DFT results

Within r2SCAN, TiO₂ (space group I4₁/amd, no. 141) (anatase structure, in shear on (011) along [100], other stresses relaxed) is found to have a strain normal to the plane (at 1.4% shear strain) of 0.0 %, a strain normal to the plane (at 3.5% shear strain) of 0.0 %, a strain normal to the plane (at 7% shear strain) of -0.2 %, a strain normal to the plane (at 10.5% shear strain) of -0.3 %, a strain normal to the plane (at 12.2% shear strain) of -0.5 % and a strain normal to the plane (at 14% shear strain) of -0.7 %. the antipolar Pbca phase of HfO₂ with Gd substituted on 12.5% of the cation sites and 3.12% of the O sites vacant for charge compensation (clamped to the polar phase's (001) plane at 0% biaxial strain, in its own lowest orientation, one quasi-random Hf28Gd4O62 cell) was studied in PBEsol (remark: not checked against measurements), where its energy relative to the polar Pca21 film equals -1.6 meV per formula unit. Within PBE0-D3(BJ)//ωB97X-D3(BJ), the gas-phase dissociative ionization e⁻ + CoH(cod) → CoH⁺ + cod + 2 e⁻ (cod: 1,5-cyclooctadiene) (remark: not checked against measurements; a ground state's spin is unsure) is found to have a thermochemical threshold energy at 0 K of 9.64 eV. Within r2SCAN, a Cr substitutional on Ge (CrGe) in rutile GeO₂ (in its lowest form at each charge) (remark: not checked against measurements) is found to have a transition level above valence band (0/-1) of 1.13 eV, a pressure coefficient of the transition level's height above the valence band (0/-1) of 18 meV/GPa and a pressure coefficient of the transition level's depth below the conduction band (0/-1) of 33 meV/GPa. Within r2SCAN with a full core hole, an O atom (neighbours Ga at 1.81 Å (which has 4 O), Ga at 1.83 Å (4 O), In at 2.18 Å (6 O)) in InGaZnO₄ in a low-density amorphous state at 5.53 g/cm³ (defect-free, quenched sample 5, 1 eV broadening, energy scale calibrated to ZnO's measured peak) (remark: such values missed their lab check; a learned potential made the glass) is found to have an onset of the O K-edge absorption (where the cross-section reaches 0.25 Mb) of 532.38 eV, a centroid of the O K-edge absorption (over 528 to 548 eV) of 538.76 eV, a peak energy of the O K-edge absorption (1st of 3 peaks) of 534.1 eV, a peak energy of the O K-edge absorption (2nd of 3 peaks) of 536.8 eV and a peak energy of the O K-edge absorption (3rd of 3 peaks) of 545.3 eV. a Mn monomer on Ti(0001) was studied in transition-state theory on PBEsol (remark: the same calculation in r2SCAN+rVV10 missed its lab check on barriers; a lower route may have been missed; the program warned about an electronic state; functionals disagree on its spin), where its rate per path of hopping in the easiest direction (25 °C) equals 2.8e+10 s⁻¹, its rate per path of hopping in the easiest direction (100 °C) equals 8e+10 s⁻¹ and its rate per path of hopping in the easiest direction (250 °C) equals 2.6e+11 s⁻¹. The reaction In(CH3)3(g) → In(CH3)2* + CH3* (dissociative adsorption; In(CH3)2 goes to the P atom and CH3 to the In atom) at two top atoms that face each other across a trough (bare In and bare P) on clean InP(110) surface (1.47 nm² cell) was studied in r2SCAN+rVV10 (remark: this method missed its lab check on barriers; a barrierless path may exist; a higher saddle may lie on the way; a lower path may exist; the saddle covers only a later part of the step; the saddle covers only part of the step; the saddle may be that of another motion), where its reverse barrier equals 0.07 eV. the aqueous-phase ligand exchange equilibrium [Rh(NH₃)(H₂O)₅]³⁺ + NH₃ ⇄ [Rh(NH₃)₂(H₂O)₄]³⁺ + H₂O was studied in ωB97M-V/SMD//B3LYP-D4 with 12 explicit outer waters (remark: this method missed its lab check; the method's mean absolute error on like measurements is 2.5 log units), where its log10 of the binding constant at 25 °C equals 9.9 and its standard Gibbs energy of reaction at 25 °C equals -56.3 kJ/mol. Within PBEsol ΔSCF on r2SCAN+rVV10 geometries, a surface N atom (bonded to 2 H and 3 Ti; donating 2 H bonds to O; 0.1 Å above the adsorbate-free surface's top heavy atom) beside reacted MeSO3H (split into CH3O3S (with no bond to the surface) and H (on N)) on TiN(111) slab capped by a complete layer of NH in place of the next N plane (coverage 1.08 per nm²) (remark: its lab check passed, but had no case like this; an idealized termination; other products may be lower) is found to have a core-level N 1s binding energy (from the Fermi level, calibrated to one measured line) of 397.69 eV and a core-level N 1s binding-energy shift (relative to the substrate's own line) of 0.26 eV. Within r2SCAN ΔSCF, a complex of a N vacancy and a C substitutional on B (VN–CB) in hexagonal BN (at the measured lattice, charge -2, atom: N with 2 B at 1.44 to 1.49 Å and 1 C at 1.85 Å, 1.3 Å from the defect) (remark: such values missed their lab check) is found to have a core-level N 1s binding-energy shift (relative to the perfect crystal) of -2.05 eV, an initial-state part of the N 1s shift (relative to the perfect crystal) of -1.17 eV and a final-state (screening) part of the N 1s shift (relative to the perfect crystal) of -0.88 eV. Within r2SCAN ΔSCF on r2SCAN+rVV10 geometries, a C atom (in C8H10O2Ru; bonded to 3 H and C; one of 2 alike) of the adsorbed product of the step Ru(dmbd)(CO)3 → Ru(dmbd)(CO)2* + CO (dmbd = 2,3-dimethylbutadiene) on OH-terminated m-HfO₂(1̄11) (terminal OH: 2.3 nm⁻², bridging OH: 2.3 nm⁻²) (coverage 0.76 per nm²) (remark: its lab check passed, but had no case like this; the product may have lower forms) is found to have a core-level C 1s binding energy (from the vacuum level of the adsorbate-free surface, calibrated to one measured line) of 289.77 eV. The band of the antisymmetric N-H stretch of weakly hydrogen-bonded NH2 bonded to Ga (2 modes per cell) at the reacting site before the step N-H* + SiMe3(NMe2) → N-SiMe3* + HNMe2 on saturated GaN(101̄0) with one Ga–NH₂ bond per topmost Ga and one N–H bond per topmost N (1.0 nm² cell) was studied in r2SCAN+rVV10 (remark: rough for a hydrogen-bonded group), where its anharmonic wavenumber (Morse estimate) equals 3351 cm-1. A La substitutional on Al (LaAl) in ScAl (space group Pm3̄m, no. 221) (rich limits set by the pure elements or spontaneous vacancies, ignoring other compounds) was studied in RPBE on r2SCAN geometries (remark: not checked against measurements; may not be converged with the cell's size), where its solution energy (Sc-rich, La from bulk La) equals 1.71 eV and its solution energy (Al-rich, La from bulk La) equals 2.57 eV. Within r2SCAN-D4//ωB97X-D3(BJ), the gas-phase ligand exchange Ti(CH3)2Cp2 + AlH3 → TiH(CH3)2Cp + AlH2Cp (remark: not checked against measurements) is found to have a reaction enthalpy at 298 K of 80.0 kJ/mol. Within PBEsol, randomly placed Zr atoms on Al sites in CuAl₂ (space group I4/mcm, no. 140) (11.9 per 100 lattice sites, or 18% of the Al sites) (remark: many defects may have changed form on relaxing) is found to have a shortest distance from Zr to the nearest Zr of 2.82 Å, a shortest distance from Zr to the nearest Cu of 2.58 Å, a shortest distance from Zr to the nearest Al of 2.71 Å, a shortest distance from Cu to the nearest Cu of 2.33 Å, a shortest distance from Cu to the nearest Al of 2.32 Å and a shortest distance from Al to the nearest Al of 2.49 Å. The etch reaction MnCl2(s) + SMe2(g) → MnCl2(SMe2)(g) of solid MnCl₂ (space group R-3m) was studied in rev-vdW-DF2//r2SCAN+rVV10 (remark: only r2SCAN+rVV10 has a lab check's verdict), where its overall reaction energy per atom removed equals 1.02 eV. A complex of a N vacancy and a Sc substitutional on Al (VN–ScAl) in 2H-AlN (charge +2, spin 1/2, about Cs symmetry, nucleus: N with 4 Al at 1.82 to 1.91 Å, 4.71 Å from the atom with the most spin, mean of 2 alike) was studied in r2SCAN on HSE06 geometries, where its quadrupole coupling eQVzz/h of ¹⁴N equals 0.31 MHz and its net spin on the atom (in its Voronoi cell) equals 0.026 electrons. Randomly placed B atoms on Si sites in CoSi (space group P2₁3, no. 198) (6.2 per 100 lattice sites, or 12% of the Si sites, begun with parallel moments) was studied in LDA on PBEsol geometries, where its density of states at the Fermi level equals 0.61 states/(eV atom). an excess Sn atom in non-crystalline W₅₀Si₂₀N₃₀ (relaxed from the largest voids, mean over sites) was studied in PBEsol on r2SCAN geometries (remark: the same calculation in r2SCAN missed its lab check; a learned potential made the glass; other atoms move most in some hops; single hops understate the barrier to diffusion), where its barrier of the easiest single hop equals 2.12 eV and its solution energy at the easiest hop's saddle (against bulk Sn) equals 3.48 eV. Within DD-PBE0 on HSE06 geometries, a Pd substitutional on Sn (PdSn) in tetragonal rutile SnO₂ (charge -1, spin 1/2, about C2h symmetry, nucleus: Sn with 6 O at 2.05 to 2.09 Å, 3.68 Å from the atom with the most spin, mean of 2 alike) is found to have a net spin on the atom (in its Voronoi cell) of 0.001 electrons. A complex of a Mg vacancy and a Sc substitutional on Mg (VMg–ScMg) in periclase (MgO) (in its lowest form at each charge) was studied in DD-r2SCAN (remark: not checked against measurements), where its transition level above valence band (0/-1) equals 1.86 eV, its pressure coefficient of the transition level's height above the valence band (0/-1) equals 2 meV/GPa and its pressure coefficient of the transition level's depth below the conduction band (0/-1) equals 63 meV/GPa. Within r2SCAN+rVV10, the reaction Ti-O + NH3 → Ti-NH2 + H-O of one molecule with one Ti-O bond in TiSi₂O₆ (amorphous) (at one 1.82 Å bond picked for a low transition state, with the attacked Ti bonded to 4 O, and the leaving O to 2 Ti at an angle of 131° to the bond) (remark: barely checked against measurements; a learned potential made the glass; other bonds change too; probably about 0.2 eV too low, to judge by coupled cluster on molecules; the search is unsure in glasses with a metal; a higher saddle may lie on the way) is found to have a transition-state energy (relative to the free gas and the empty glass) of 0.04 eV and an activation barrier (from the molecule's lowest state beside the bond) of 1.03 eV. An O atom (bonded to 1 In, 1 Ga and 1 Zn; to 2 In and 2 Zn without the defect; 2.77 Å from the defect) at interstitial H (charge -1; as a hydroxyl; nearest metals Zn at 2.4 Å, Ga at 2.4 Å, In at 2.7 Å, Zn at 2.8 Å and Zn at 2.8 Å) in amorphous In-Ga-Zn oxide (In:Ga:Zn = 1:3:2) was studied in LAK on r2SCAN geometries (remark: such values missed their lab check; a learned potential made the glass; metals trap two of the electrons, and in HSE06 such forms are almost never as stable as charge +1), where its quadrupole coupling C_Q of ¹⁷O equals 3.81 MHz. Within r2SCAN, Ti-doped polar orthorhombic Hf₀.₇₅Zr₀.₂₅O₂ (Pca2₁) with Ti on 3.12% of cation sites (stress-free, one quasi-random Hf23Zr8TiO64 cell, uniform polarization reversal through the tetragonal structure) (remark: not checked against measurements) is found to have a switching barrier of 63.4 meV per formula unit, an energy of the reversed state relative to the start, with the dopants left in place of -0.8 meV per formula unit and a spontaneous polarization (half the charge switched along c) of 51.6 μC/cm².